r²SCAN+U+rVV10 predicts that thallium nickel chloride (Tl₂NiCl₈) (C2/m) has a modulus of the Ni atomic spin moment with SO coupling of 1.67 μB. r2SCAN meta-GGA predicts that TmCr2Si2 (I4/mmm) has an electric field gradient V_zz at Cr of 2.44 ×10²¹ V/m², a chromium electric field gradient (EFG) asymmetry parameter of 0.00, an unsigned quadrupole coupling constant (QCC) of Cr of 8.84 MHz, a max. NQR freq. (Cr) of 4.42 MHz, an electric field gradient V_zz at Si of 1.59 ×10²¹ V/m² and a silicon electric field gradient (EFG) asymmetry parameter of 0.00. HSE06 hybrid DFT gives barium copper uranium sulfide (Ba₂CuUS₅) (Cmc2₁) a computed lowest direct bandgap of 1.16 eV. r2SCAN meta-GGA gives the 99Ru Mössbauer spectrum of K2NaRuF6 (P21/c) a Ru Mössbauer shift δ (w.r.t. Ru metal) of -0.75 mm/s, an e²qQ for Ru of -1.82 mm/s, an electric field gradient V_zz at Ru of -23.5 ×10²¹ V/m² and a ruthenium electric field gradient (EFG) asymmetry parameter of 0.01. r2SCAN meta-GGA gives the Ca-Pt-Ga compound Ca₄PtGa (C2/c) a platinum 5d occupation number per atom of 9.5, a barycentre of the filled part of the Pt 5d band referenced to the Fermi energy of -3.18 eV, a gallium 4s occupation number per atom of 1.7, a barycentre of the filled part of the Ga 4s band referenced to the Fermi energy of -5.82 eV, a gallium 4p occupation number per atom of 3.6 and a barycentre of the filled part of the Ga 4p band referenced to the Fermi energy of -1.09 eV. r2SCAN meta-GGA gives Ca₂Pd₄GeSb₃ (P4̄m2) an electric field gradient V_zz at Ca of 0.73 ×10²¹ V/m², a calcium electric field gradient (EFG) asymmetry parameter of 0.30, an unsigned quadrupole coupling constant (QCC) of Ca of 0.725 MHz, a max. NQR freq. (Ca) of 0.154 MHz, an electric field gradient V_zz at Ge of -8.79 ×10²¹ V/m² and a germanium electric field gradient (EFG) asymmetry parameter of 0.00. r2SCAN meta-GGA gives the Nb-Sn compound Nb₅Sn (Cmmm) a density of states at the Fermi level of 0.82 per eV per atom. r2SCAN meta-GGA predicts that the Ca-Au-Sn compound Ca₃Au₇Sn₃ (P6₃/m) has an electric field gradient V_zz at Ca of -2.11 ×10²¹ V/m², a calcium electric field gradient (EFG) asymmetry parameter of 0.11, an unsigned quadrupole coupling constant (QCC) of Ca of 2.08 MHz and a max. NQR freq. (Ca) of 0.446 MHz. r²SCAN+rVV10 predicts that perrhenyl fluoride (ReO₃F) (P2/c) has an elastic constant C11 of 78.5 GPa, an elastic constant C12 of 12.4 GPa, an elastic constant C13 of 11.6 GPa, an elastic constant C22 of 31.4 GPa, an elastic constant C23 of 9.1 GPa and an elastic constant C33 of 31.2 GPa. r2SCAN meta-GGA gives Li₂BaAsP (I4mm) an energy above the convex hull of 8 meV atom⁻¹, a cohesive energy of 3.29 eV atom⁻¹ and a crystallographic density D_x of 4.06 g/cm^3. r²SCAN+rVV10 shifted to the HSE06 gap gives CHLiO₂ (C2/c) a long-wavelength index of refraction of 1.47, a high-frequency dielectric constant of 2.15, a 589 nm refractive index of 1.48, a birefringence Δn at long wavelengths of 0.033, an optical anisotropy Δn (589 nm) of 0.034 and an Abbe value of 55. r2SCAN meta-GGA predicts that MgHf2O5 (Cmcm) has a ΔE(VB1–VB2) of 0.18 eV.